DFT results

compound	space group	functional	result
MgAg3Al	P2_1/c	r2SCAN meta-GGA	occupation n_4d per Ag atom 9.8; mean energy of the filled silver 4d states measured from the Fermi level -5.42 eV; occupation n_3p per Al atom 2.9; mean energy of the filled aluminum 3p states measured from the Fermi level -3.32 eV
Ba2ZnSi	P2_1/m	r2SCAN meta-GGA	⟨ε_2^inter⟩ (800–2500 nm) 16
Cs2RuBr6	I4/mmm	r2SCAN+rVV10	Ru–Br nearest-neighbor distance 2.47 Å; Cs–Br nearest-neighbor distance 3.72 Å
K3Hg2Cl2F5	I4/mmm	r2SCAN meta-GGA	Hg–F nearest-neighbor distance 2.23 Å; Hg–Cl nearest-neighbor distance 2.50 Å; K–F nearest-neighbor distance 2.94 Å
Zr2CuGa3	P63/mmc	r2SCAN meta-GGA	E_f -0.5 eV/atom
Sr3In2P4	C2/c	HSE06 hybrid DFT	calculated bandgap 1.8 eV
Cr2MnCo	Pmmm	r2SCAN meta-GGA	occupation n_3d per Cr atom 5.1; mean energy of the filled chromium 3d states measured from the Fermi level -2.26 eV; occupation n_3d per Mn atom 5.7; mean energy of the filled manganese 3d states measured from the Fermi level -2.61 eV; occupation n_3d per Co atom 7.8; mean energy of the filled cobalt 3d states measured from the Fermi level -1.90 eV
LaIrIn2Te	P4/mmm	r2SCAN+rVV10	PDOS(E_F) of lanthanum 5d orbitals per eV per atom of La 0.19; PDOS(E_F) of lanthanum 4f orbitals per eV per atom of La 0.057; PDOS(E_F) of iridium 5d orbitals per eV per atom of Ir 0.044; PDOS(E_F) of indium 5s orbitals per eV per atom of In 0.012; PDOS(E_F) of indium 5p orbitals per eV per atom of In 0.24; PDOS(E_F) of tellurium 5s orbitals per eV per atom of Te 0.008